Formula & Case & Functional & Result \\
\hline
transition state of the gas-phase ligand exchange Cu(acac)2 + AlH3 → CuH(acac) + AlH2(acac) & doublet path, step 2 of 2; acac: acetylacetonate & ωB97X-D3(BJ) & magnitude of ν_imag 77 cm-1; Cu–Al distance for the extra bond between the two reactants 2.77 Å; Cu-Al Mayer bond order (extra bond between the reactants) 0.28; Hirshfeld charge of the first reactant fragment 0.23 e; net spin population on the first reactant fragment 0.87 \\
the transition state of the gas-phase silylation TiBr4 + SiHCl3 → Ti(SiCl3)Br3 + HBr & singlet path & ωB97X-D3(BJ) & magnitude of ν_imag 643 cm-1; Hirshfeld charge of the first reactant fragment 0.08 e \\